{"formula": "NaCl-type barium polonide", "case": "(110) surface plane, 12.5 Å thick film", "xc": "SCAN+rVV10", "conduction band minimum below the vacuum level [eV]": 2.57}
{"formula": "InSbS", "sg": "C2/m", "case": "sheet, 1 layer", "xc": "LDA", "conduction band minimum below the vacuum level [eV]": 3.77}
{"formula": "GeSi6C", "sg": "R3m", "case": "(11-20) surface, 3.7 Å film", "xc": "PBEsol", "conduction band minimum below the vacuum level [eV]": 4.51}
{"formula": "CsK2Br3", "sg": "Immm", "case": "(010) surface plane, 10.3 Å thick film", "xc": "PBEsol+D3(BJ)", "conduction band minimum below the vacuum level [eV]": 1.60}
{"formula": "magnesium orthogermanate", "sg": "Fddd", "case": "(001) surface plane, 10.8 Å thick film", "xc": "PBEsol", "conduction band minimum below the vacuum level [eV]": 3.86}
{"formula": "LiPoO2Br", "sg": "P21/m", "case": "(001) surface plane, 21.5 Å thick film", "xc": "HSE06", "conduction band minimum below the vacuum level [eV]": 3.68}
{"formula": "HgZn2Te3", "sg": "I-4m2", "case": "(100) surface plane, 4.4 Å thick film", "xc": "MS1", "conduction band minimum below the vacuum level [eV]": 3.46}
{"formula": "ZrSnS2Se2", "sg": "Pmn21", "case": "2D form, 2-layer-thick film", "xc": "PBEsol", "conduction band minimum below the vacuum level [eV]": 6.14}
{"formula": "Sr2La4Sn3O2", "sg": "I4/mmm", "case": "(101) surface, 4.8 Å film", "xc": "vdW-DF-C09", "conduction band minimum below the vacuum level [eV]": 1.59}
{"formula": "Re2STe3", "sg": "P-1", "case": "sheet, 1 layer", "xc": "vdW-DF", "conduction band minimum below the vacuum level [eV]": 3.86}
{"formula": "ordered GaP0.5As0.5", "sg": "P21/m", "case": "(010) surface plane, 13.7 Å thick film", "xc": "HSE12", "conduction band minimum below the vacuum level [eV]": 4.07}
{"formula": "orthorhombic perovskite sodium iron trifluoride", "case": "(100) surface plane, 8.5 Å thick film", "xc": "HSE06", "conduction band minimum below the vacuum level [eV]": 2.11}